At the HSE06 level, interstitial H in amorphous In-W-Zn oxide (In:W:Zn = 3:1:2) (155-atom sample no. 6, Fermi level at the conduction band minimum, against ½H2) (remark: a learned potential made the glass; the activation energy is too high, to judge by measurements on In-Ga-Zn oxides) shows a lowest formation energy plus long-range migration barrier (charge +1) of 0.63 eV.